Computed values

compound; space group; case; functional; remark; result
HCOOH* + I* → HCOO* + HI* on Mo(110) (5.3 I/nm² precoverage); -; slab cell with a surface area of 1.12 nm²; RPBE//rev-vdW-DF2; the layer rearranges into a higher form than its reference, and a lower one may exist; "energy barrier measured from the isolated adsorbed reactants 1.08 eV; reverse E_a relative to isolated adsorbed products 0.69 eV; TS energy shift, covered minus clean surface, gas-referenced 1.99 eV"
the reaction RuO4* → RuO3* + O* on Ru/Si-terminated CsCl-type RuSi(110) precovered with 14.4 Si per nm²; -; 0.97 nm² cell; harmonic transition-state theory on optB88-vdW//rev-vdW-DF2; "the same calculation in rev-vdW-DF2 missed its lab check on clean surfaces' barriers; the surface itself rearranges; the layer rearranges into a higher form than its reference, and a lower one may exist; it may split as it lands; the barrier may be far too high, as the top wasn't joined to the reactant; no saddle, as the path falls straight to the products; may be too fast, as any rise to the separated fragments isn't counted; further bonds break past the saddle"; "log₁₀ of the forward rate constant k_f (s⁻¹) at 200 °C 5.7; log₁₀ of the forward rate constant k_f (s⁻¹) at 300 °C 6.9; log₁₀ of the forward rate constant k_f (s⁻¹) at 400 °C 7.8"
gaseous Cu(acac)(PMe3); -; name: (acetylacetonato)(trimethylphosphine)copper; G0W0@ωB97X-D3(BJ)//ωB97X-D3(BJ); not checked against measurements; "E_B of occupied level 1 (numbered from the HOMO, degenerate levels grouped) 7.3 eV; E_B of occupied level 2 (numbered from the HOMO, degenerate levels grouped) 7.7 eV; E_B of occupied level 3 (numbered from the HOMO, degenerate levels grouped) 7.9 eV; E_B of occupied level 4 (numbered from the HOMO, degenerate levels grouped) 8.5 eV; E_B of occupied level 5 (numbered from the HOMO, degenerate levels grouped) 8.7 eV; E_B of occupied level 6 (numbered from the HOMO, degenerate levels grouped) 9.6 eV"
amorphous InGaZnO_x (In/Ga/Zn molar ratio 1/4/1); -; "O atom (bonded to 1 In and 2 Ga; 3.45 Å from the defect) at an O vacancy holding one H (charge +1; as H on metal; the missing O was bonded to 1 In, 2 Ga and 1 Zn; nearest metals Ga at 1.8 Å, Zn at 2.1 Å, Ga at 2.3 Å, In at 2.4 Å and Ga at 3.5 Å)"; LAK on r²SCAN geometries; "such values missed their lab check; a learned potential made the glass"; C_Q(¹⁷O) 4.86 MHz
β-Ga2O3; C2/m; Zn on Ga's site next to Zn on Ga's site, charge -1, spin 1/2, on the Ga site with 4 O at a mean 1.84 Å and the Ga site with 4 O at a mean 1.84 Å, about Cs symmetry, nucleus: O with 3 Ga at 1.85 to 1.99 Å, 2.55 Å from the atom with the most spin; r²SCAN on HSE06 geometries; -; "e²qQ/h for ¹⁷O 3.70 MHz; site spin magnetisation (Voronoi-cell integration) 0.119 electrons"
SnS-type PbSnTe2 monolayer, SnTe side up and PbTe side down; -; relaxed from a polar initial structure; HSE06 on r²SCAN+rVV10 geometries; not checked against measurements; "2D electric polarization in the plane of the sheet 138 pC/m; voltage of the top-side vacuum with respect to the bottom-side vacuum -0.337 V; effective charge per metal atom averaged over the polar displacement 6.1 e"
antipolar orthorhombic (Pbca) HfO2 with N on 3.12% of the anion sites and compensating vacancies on 1.56% of the O sites; -; clamped to the polar phase's (111) plane at -2% biaxial strain, in its own lowest orientation, Hf32O61N2 cell; r²SCAN+rVV10; -; "effective CN of Hf 6.7; average length of bonds to Hf 2.119 Å; effective CN of O 3.4; average length of bonds to O 2.118 Å; effective CN of N 3.9; average length of bonds to N 2.106 Å"
amorphous In-Zn-O with In:Zn = 2:1; -; "O atom (bonded to 2 In and 1 Zn; to 2 In and 2 Zn without the defect; 3.45 Å from the defect) at interstitial H (charge -1; as a hydroxyl; nearest metals Zn at 2.3 Å, In at 2.5 Å, In at 2.7 Å, In at 2.8 Å and In at 2.9 Å)"; HSE06 on r²SCAN geometries; "such values missed their lab check; a learned potential made the glass; it may ionize in a larger cell; metals trap two of the electrons, and in HSE06 such forms are almost never as stable as charge +1"; C_Q(¹⁷O) 5.36 MHz
InGaZnO4 in a low-density amorphous state at 5.53 g/cm³; -; "H atom (of a hydroxyl; nearest O at 0.983 and 1.66 Å; its O has Ga at 1.88 Å (which has 4 O), Zn at 2.00 Å (3 O)) at two interstitial H from a split H2 (charge 0; as one H on metal and a hydroxyl; the metals nearest to either H are Zn at 1.7 Å, Zn at 1.7 Å, Zn at 2.3 Å, Ga at 2.4 Å and Ga at 2.6 Å)"; LAK on r²SCAN geometries; "such values missed their lab check, which had only other elements; a learned potential made the glass"; "²H quadrupole coupling constant C_Q 0.231 MHz; asymmetry parameter η of the electric field gradient tensor 0.02"
SiH2CH3* on Si-terminated CoSi2(111) precovered by CO* at 3.6 nm⁻²; -; slab cell with a surface area of 1.12 nm²; rev-vdW-DF2; -; "nearest surface Co distance from adsorbate Si 2.26 Å; shortest adsorbate-surface Si-Si bond length 2.50 Å; nearest surface Si distance from adsorbate H 1.71 Å; d(C–H) in the adsorbate 1.10 Å; d(C–Si) in the adsorbate 1.88 Å; longest intra-adsorbate Si-H bond length 1.67 Å"
hexagonal WC (tungsten carbide); P-6m2; argon trapped by the tungsten vacancy, Ar adjacent to 6 C and 7 W, E_f(vacancy) included, reference states: Ar gas for the solute, pure W for the removed atom; r²SCAN+rVV10 on rescaled r²SCAN geometries; not checked against measurements; "E_sol (no ZPE) 13.93 eV; heat of solution with the ZPE correction calculated in r2SCAN 13.98 eV"
interstitial O in amorphous In-Ga-Zn oxide (In:Ga:Zn = 1:1:2); -; at a site where it rests at charge 0 as a peroxide ion, with O bonded to Ga at 1.97 Å, Ga at 2.05 Å, and O bonded to Ga at 1.92 Å, Zn at 1.95 Å, Fermi level at the conduction band minimum, against ½O2; r²SCAN; "a learned potential made the glass; not checked against measurements, and a related check on crystals missed; one site in one model; includes a lasting rearrangement of the glass"; energy of formation for charge state -2 -0.93 eV
(2×1) Si0.5Ge0.5(100) with one hydrogen atom chemisorbed on each atom of the surface dimers; -; etch step (*Ge)(*Si)(*SiH)GeH + Cl2(g) → (*Ge)(*SiH)GeHCl + *SiCl (Cl2 breaking the Ge-Si back bond), reacting Ge with initial Ge–H 1.54 Å, Ge–Si 2.40 and 2.46 Å and Ge–Ge 2.44 Å, 2.40 Å bond cleaved, 1.22 nm² supercell; r²SCAN+rVV10; one random arrangement of the alloy; "final-state length of the newly formed Ge–Cl bond 2.20 Å; final-state length of the newly formed Si–Cl bond 2.13 Å"
AlH3(N(CH3)3) adsorbed on Rh(111) precovered with 11.9 Al per nm²; -; slab cell with a surface area of 1.01 nm²; r²SCAN+rVV10//rev-vdW-DF2; "the same calculation in rev-vdW-DF2 missed its lab check on clean surfaces; the search may have missed a lower arrangement of the layer; the slab's lower magnetic state isn't used"; E_ad (negative = bound) -2.11 eV
bare (001) surface of C54-TiSi2; -; "surface Si atom (bonded to Si and 4 Ti, and to Hf of the adsorbate; level with the adsorbate-free surface's top heavy atom; one of 2 alike) beside reacted HfCp(NMe2)3 (split into C6H18HfN3 (on Si and Ti) and C5H5 (on Ti)), surface coverage 0.64 nm⁻²"; PBEsol ΔSCF on r²SCAN+rVV10 geometries; "its lab check passed, but had no case like this; the thin slab distorts; the surface is metastable, as it has a lower form; other products may be lower"; "Si 2p3/2 binding energy (referenced to the Fermi level, calibrated to one measured line) 98.98 eV; Si 2p3/2 chemical shift referenced to the substrate's own Si 2p3/2 line -0.18 eV"
Si; -; Au-Sb pair (AuSi–SbSi), charge -1, spin 1/2, about Cs symmetry, nucleus: Sb with 3 Si at 2.53 Å and 1 Au at 2.64 Å, part of the defect, 2.64 Å from the atom with the most spin; DD-PBE0 on HSE06 geometries; -; "C_Q(¹²¹Sb) 258 MHz; site spin magnetisation (Voronoi-cell integration) 0.007 electrons"
gaseous TiF(OH)2; -; name: fluorodihydroxotitanium; G0W0@ωB97X-D3(BJ)//ωB97X-D3(BJ); not checked against measurements; "E_B of occupied level 1 (numbered from the HOMO, degenerate levels grouped) 8.3 eV; E_B of occupied level 2 (numbered from the HOMO, degenerate levels grouped) 12.2 eV; E_B of occupied level 3 (numbered from the HOMO, degenerate levels grouped) 12.5 eV; E_B of occupied level 4 (numbered from the HOMO, degenerate levels grouped) 14.3 eV; E_B of occupied level 5 (numbered from the HOMO, degenerate levels grouped) 14.9 eV; E_B of occupied level 6 (numbered from the HOMO, degenerate levels grouped) 17.0 eV"
interstitial oxygen near the interface between amorphous HfO2 and the underlying amorphous Al2O3; -; 5.5 Å from interface 1 in a-Al2O3, coordinated by 1 Al and 1 O in the +1 charge state and by 3 Al in the -2 charge state; HSE06; one site in one model; "net spin moment, q = -1 1 μ_B; nearest-neighbor distance of the O atom, to Al, charge state -1 1.775 Å; IAO charge of the O atom, charge state -1 -0.77 e; maximum Hirshfeld spin moment on a single atom (O), charge state -1 0.64 μ_B"
amorphous In-Zn-O with In:Zn = 1:5; -; "O atom (bonded to 4 Zn; 3.36 Å from the defect) at an O vacancy (charge +2; the missing O was bonded to 1 In and 3 Zn; nearest metals Zn at 2.4 Å, Zn at 2.5 Å, Zn at 2.7 Å, Zn at 3.1 Å and In at 3.1 Å)"; HSE06 on r²SCAN geometries; "such values missed their lab check; a learned potential made the glass; includes a lasting rearrangement of the glass; the sign means little, as η is near 1"; C_Q(¹⁷O) -2.69 MHz
Re; P63/mmc; free-standing 0.74 nm diameter [0001] nanowire, 13 atoms per repeat, 300 K, current along the wire; RPBE on rescaled r²SCAN geometries; not checked against measurements; "ballistic conductance 4.68 G₀; ballistic conductance per unit cross-sectional area 0.832 ×10¹⁵ S/m²; Sharvin conductance per unit area relative to the bulk value 0.558; relative conductivity σ/σ_bulk (constant-τ approximation, same τ for both) 0.329; ratio of majority-spin to total ballistic conductance 81 %"
hydroxylated monoclinic ZrO2(001), with 7.5 bridging OH per nm²; -; "N atom (in C4H13HfN2O; bonded to 2 C and Hf; one of 2 alike) of the adsorbed product of the step O-Hf(NMe2)3* + H2O → O-Hf(NMe2)2(OH)* + HNMe2 (earlier: Hf(NMe2)4 binds at O-H and loses NMe2 as HNMe2), coverage 0.93 per nm²"; r²SCAN on r²SCAN+rVV10 geometries; the product may have lower forms; "ground-state q_Bader(N) -1.29 e; Bader charge on N in the core-hole state, including the charge of the hole -1.20 e; increase in the adsorbate's Bader electron population with the core hole (an overestimate of the charge transfer) 0.17; max–min spread in initial-state N 1s chemical shifts among like atoms 0.12 eV"
Ag/RuAl(110) (single adatom, bare surface); -; -; transition-state theory on r²SCAN+rVV10 with rev-vdW-DF2's prefactor; "this method missed its lab check on barriers; the program warned about an electronic state; the slab's magnetism may be an artefact"; "surface-diffusion hop rate per path, lowest-barrier direction, 25 °C 1.2e+08 s⁻¹; surface-diffusion hop rate per path, lowest-barrier direction, 100 °C 6.8e+08 s⁻¹; surface-diffusion hop rate per path, lowest-barrier direction, 250 °C 5e+09 s⁻¹; surface-diffusion hop rate per path, lowest-barrier direction, 400 °C 1.5e+10 s⁻¹"
GaN (gallium nitride); -; Be-vacancy pair (BeGa–VGa), M_tot = 2 μ_B at q = 0, M_tot = 3 μ_B at q = -1; HSE06; "the same atoms are lower as another defect; may be a broken-symmetry spin state; the spin is unsure; such energies were too low in their lab check"; "vertical emission energy for radiative capture of an electron by the defect in charge state 0 1.74 eV; vertical electron photoionization energy of the defect in charge state -1 2.73 eV; vertical emission energy for radiative hole capture at charge state -1 0.49 eV; vertical valence-band-to-defect transition energy, initial charge 0 1.48 eV"
methyl-terminated OSG (SiCOH) with Me/Si = 1.0 (Si22C22O33H66 cell); -; reaction Si-CH3 + CH3OH → Si-OCH3 + CH4 of one molecule with one Si-CH3 bond, attack at the Si of one SiO3C1 unit, 1.84 Å bond picked for low saddle-point energy, leaving C attached to 3 H and 1 Si at 111°, 111° and 112° to this bond; PBE0-D3(BJ) on r²SCAN+rVV10 geometries; "barely checked against measurements; the glass is a bond-switching model; probably about 0.2 eV too low, to judge by coupled cluster on molecules"; "E_TS (vs. free gas + empty glass) 1.63 eV; barrier to reaction from the molecule's energetically most favourable state beside the bond 2.15 eV"
hexagonal La2O3; P-3m1; vanadium (V, which isn't a vacancy) on La's site, net spin 0 μB at charge +2 and 1 μB at charge +1; r²SCAN; "the host also self-traps holes; such energies were too low in their lab check"; "vertical emission energy for radiative hole capture at charge state +1 0.93 eV; vertical valence-band-to-defect transition energy, initial charge +2 3.41 eV"
α-quartz SiO2; P3221; Zr-H pair (Zr_Si–H_i), total magnetic moment 1 μB for q = 0 and 0 μB for q = -1, metastable configuration at q = 0; DD-r²SCAN; "one charge is never the lowest (negative U); such values missed their lab check"; "reorganisation energy λ for q = 0, starting at the q = -1 equilibrium geometry 2.34 eV; reorganisation energy λ for q = -1, starting at the q = 0 equilibrium geometry 3.24 eV"
Mo(PF3)6* → Mo(PF3)5* + PF3* step on Si-terminated tetragonal-phase MoSi2(112) at an H pre-coverage of 2.4 nm⁻²; -; slab cell with a surface area of 1.65 nm²; rev-vdW-DF2; -; "Mo-P separation at the saddle point for the dissociating bond 3.61 Å; magnitude of the imaginary frequency at the transition state in the rigid-slab approximation 38 cm^-1; q_Bader(ads) at the TS -0.20 e; ΔZPE‡ (forward) -0.05 eV"
a Ge dangling bond (backed by three Si) near the interface of SiO2 on relaxed Si0.75Ge0.25(001); -; 0.5 Å into the Si0.75Ge0.25 from interface 2, total charge 0, reaction: Ge• + HCl → Ge-Cl + H; HSE06; "one path at one site in one model; the released atom ends up bonded, not free; not checked against measurements"; "forward reaction barrier 0.95 eV; activation energy of the reverse reaction 0.84 eV; energy change of the reaction (products minus reactants) 0.12 eV"
argutite (GeO2); -; Ni substitutional on Ge (NiGe), M_tot = 0 μ_B at q = 0, M_tot = 1 μ_B at q = -1; DD-r²SCAN; -; "ΔQ (0/-1) 1.25 amu^½ Å; peak atomic displacement for the 0/-1 charge-state pair 0.13 Å"
amorphous In-Zn oxide (In:Zn = 1:2); -; O atom (neighbours Zn at 1.98 Å (which has 5 O), Zn at 1.98 Å (4 O), In at 2.14 Å (5 O), In at 2.17 Å (5 O)), defect-free, quenched sample 3, rearranged to a lower form, 1 eV broadening, energy scale calibrated to ZnO's measured peak; r²SCAN with half a core hole; "such values missed their lab check; a learned potential made the glass"; "O K-edge absorption threshold (taken at a cross-section of 0.25 Mb) 531.73 eV; O K-edge absorption centroid position in the 528–548 eV window 538.91 eV; O K-edge XAS peak position (1st of 4 peaks) 533.7 eV; E_peak (O K-edge XAS, 2nd of 4 peaks) 539.5 eV; O K-edge photoabsorption peak location (no. 3 of 4) 542.6 eV; 4th peak energy in O K-XANES (of 4 peaks) 544.8 eV"
hydroxylated m-HfO2(-111) slab with 2.3 singly coordinated and 2.3 bridge-bonded OH groups per nm² of surface; -; "surface O atom (bonded to H and Hf, and to Fe of the adsorbate; accepting an H bond from O; 0.1 Å above the adsorbate-free surface's top heavy atom) beside the adsorbed product of the step Fe(CO)5 → Fe(CO)4* + CO, surface coverage 0.76 nm⁻²"; r²SCAN on r²SCAN+rVV10 geometries; "the product may have lower forms; less sure, as electrons probably drifted into a level that the hole pulls down"; Bader charge on O in the core-hole state, including the charge of the hole -0.83 e
previously bare (111) facet of bixbyite-phase Y2O3 on which O atoms at an areal density of 4.6 nm⁻² have each been replaced with 2 Br; -; 1.94 nm² slab cell; r²SCAN+rVV10; "a rebuilt layer, which a real surface needn't reach; from a provisional projection"; "baseline mean ICOHP per surviving Y–O back bond, prior to modification, surface Y that goes on to bond 3 added Br -3.77 eV; mean ICOHP of remaining yttrium–oxygen back bonds after the modification at surface Y attached to 3 added Br -3.79 eV"